ZrRh₄Zn₂Sn in P4/mmm by r²SCAN -> perceptual lightness L* 78, a* -2, b* coordinate in CIELAB colour space 1, C*_ab 2
YPd₇ in Fm3̄m by r²SCAN -> ε″ (interband, 3 eV) 10, ε″ (interband, 5 eV) 9.0
TiPt₆Cu₅ in Cmmm by r²SCAN -> 3d-projected local density of states at the Fermi level per eV per titanium atom 0.43, 5d-projected local density of states at the Fermi level per eV per platinum atom 0.32, 3d-projected local density of states at the Fermi level per eV per copper atom 0.17
Cs₃Eu(AsO₄)₂ in P2₁/m by r²SCAN -> saturation magnetization 0.26 T
Zr3AsN in Cmcm by r²SCAN -> ρλ along the worst axis 42.7 ×10⁻¹⁶ Ω m²
ScB2C in Pbam by r²SCAN -> reflectance trough wavelength 450 nm, reflectivity at the dip 30 %
orthorhombic SrSnO₃ in Pnma by GW (G₀W₀@r²SCAN) -> calculated band-gap energy 4.1 eV; vs expt.: optical gap = 4.06 eV (perovskite)
Sr₃Ga₃Ge₂TaO₁₄ in P321 by r²SCAN -> rate of change of the band gap with pressure 47.1 meV/GPa, calculated derivative of the band gap with respect to ln V -4.77 eV, calculated slope of the minimum direct gap vs. ln(V/V_0) -4.22 eV, bulk modulus 101 GPa
Ba₅Au₂Ga₂ in Cmce by r²SCAN -> N(E_F) with SOC 0.78 per eV per atom
YGa₂BO₆ in C2/c by r²SCAN shifted to the HSE06 gap -> principal refractive index at 589 nm (axis close to the bc-plane normal) 1.78, refractive index n_b at 589 nm 1.81, principal refractive index at 589 nm (axis inclined 6° to c) 1.84
La₄GeBiSe₂ in P2/m by r²SCAN+rVV10 -> second-order elastic constant C11 105 GPa, second-order elastic constant C12 33.6 GPa, second-order elastic constant C13 45.9 GPa, second-order elastic constant C22 111 GPa, second-order elastic constant C23 48.5 GPa, second-order elastic constant C33 98.0 GPa
batisite (Na₂BaTi₂Si₄O₁₄) in Ima2 by r²SCAN -> Ba-site V_zz 13.7 ×10²¹ V/m², Ba-site field-gradient asymmetry parameter 0.28, magnitude of e²qQ/h at the Ba site 78.3 MHz, Ba NQR frequency ν_NQR (highest line) 39.7 MHz
Ti₂WZn in P4/mmm by r²SCAN -> real part of the dielectric constant at a wavelength of 633 nm 6.1, ε_2 at 633 nm 28
CaFeO₃ in Imma by HSE -> calculated spin-resolved band gap (one channel) 2.20 eV
Na2CeAcS4 in P2/m by r²SCAN+rVV10 -> energy above the convex hull 10 meV/atom, cohesion energy 4.93 eV per atom, crystallographic density D_x 4.37 g cm⁻³, formation enthalpy with spin-orbit coupling -2.081 eV per atom
BaPt₄Ga₄ in P4₂/nmc by r²SCAN -> 400–700 nm absorption cross section per volume of a sphere in water in the small-particle limit 22 μm²/μm³, 700–1350 nm absorption cross section per volume of a sphere in water in the small-particle limit 4.3 μm²/μm³
Na₂CoO₃ in C2/m by r²SCAN+U -> energy above the convex hull 43 meV/atom, crystallographic density D_x 4.21 g cm⁻³
Sc5RuIn4 in P4/mmm by r²SCAN -> occupation n_5p per In atom 2.4, In 5p-band center vs. E_F (occupied states) -2.57 eV
Cs₃CoCl₅ in I4/mcm by r²SCAN+U+rVV10 -> Co local moment 2.57 μB; vs expt.: ordered moment = 3.2 μB (tetragonal, for Co, neutron diffraction)
Sn3Bi in P4/mmm, 119Sn Mössbauer spectrum by r²SCAN+rVV10 -> site-averaged isomer shift δ_IS (CaSnO₃ or SnO₂ reference) 2.49 mm/s
CaMnF5 in P21/c by HSE -> largest magnitude of the magnetisation integrated over one Mn-centred atomic sphere 3.26 μB
Ba₂In₃Ge in Pmm2 by r²SCAN -> average imaginary part of the interband relative permittivity (800–2500 nm) 15
YNiPb in Pnma by r²SCAN -> modulus of rigidity (G) 39.7 GPa, tensile modulus 104 GPa, Poisson's coefficient ν 0.31, crystallographic density D_x 9.31 g cm⁻³, bulk modulus 90.2 GPa, universal elastic anisotropy index 0.58
RbMgInO₃ in Cmcm by r²SCAN -> average Bader volume per Rb atom 22.4 Å³, average Bader volume per Mg atom 5.0 Å³, average Bader volume per In atom 12.9 Å³, average Bader volume per O atom 15.9 Å³